PET-OMAD-S (machine-learned potential) run on monoclinic Ga3InAsSb2P in Pm, monoclinic (remark: without LO-TO splitting) finished: highest phonon wavenumber at q = 0 (without LO–TO splitting) = 333 cm^-1
HSE06 run on tetragonal ditantalum silicide in I4/mcm, tetragonal, -2.4% (110) biaxial strain (remark: without LO-TO splitting) finished: highest phonon wavenumber at q = 0 (without LO–TO splitting) = 486 cm^-1
PET-OMat-S (machine-learned potential) run on rhombohedral LaPdCuZn in R3m, rhombohedral, -1.2% (11-20) biaxial strain finished: lowest optical phonon frequency at Γ (imaginary shown as negative) = 85.57 cm^-1
PET-OMAD-S+D3(BJ) (machine-learned potential) run on monoclinic Cs3RbPd2Se4 in C2, monoclinic finished: formation energy per atom = -0.93 eV/atom
r2SCAN run on trigonal CsTiO6I in P312, trigonal finished: unit cell dimension a = 5.185 Å, unit-cell parameter c = 6.774 Å, D_calc = 4.249 g/cc, mean NN distance = 2.029 Å, shortest Ti nearest-neighbour distance = 1.973 Å, maximum first-shell Ti–neighbour separation r_max = 1.973 Å
MACE-MPA-0 (machine-learned potential) run on ZnSnTeO6 in P312 finished: cell volume per atom = 12.3 Å^3/atom
r2SCAN run on hexagonal Be5Hf in P6/mmm, hexagonal finished: ρph(300 K) in the ab plane = 26.85 micro-ohm cm, c-axis electron-phonon resistivity at 300 K = 27.51 micro-ohm cm, e-ph coupling constant = 0.457, electron mean free path at 300 K = 9.409 nm
r2SCAN+rVV10 run on RuRh4Ga5 in P4/mmm, on the lattice of RuRh4Al5 finished: D(E) averaged from about 0.2 eV below to about 0.2 eV above EF = 0.259 states/eV per atom